DFT results

Q: What does PET-OMat-S (machine-learned potential) give for Zn_Ga in tetragonal TaMn2Ga in #123 (1 out of 8)?
A: The substitution energy is 0.6 eV.